First-principles data

compound; system; theory; remark; result
solid Al(C2H7N)H3 (C2H7N has SMILES CNC); molecular crystal, space group P21/c, 4 formula units per primitive cell; PBE0-D4//rev-vdW-DF2; the same calculation in rev-vdW-DF2 missed its lab check on differences between like compounds; "electronic sublimation energy (no vibrational corrections) 90.2 kJ/mol; heat of sublimation at 298 K 84.2 kJ/mol; D4 vdW part of the vibrationless sublimation energy 41.7 kJ/mol"
the sublimation Mo4F20(s) → Mo4F20(g); molecular crystal, space group C2/m, 1 formula unit per primitive cell; rev-vdW-DF2; "this method missed its lab check on differences between like compounds; this functional's sublimation energies depend on the pseudopotentials"; "electronic sublimation energy (no vibrational corrections) 89.6 kJ/mol; heat of sublimation at 298 K 84.6 kJ/mol; energy required to separate the crystal into isolated molecules frozen at their crystal geometry 108.9 kJ/mol; ΔE_intra (crystal conformation → relaxed gas-phase conformation) -19.2 kJ/mol"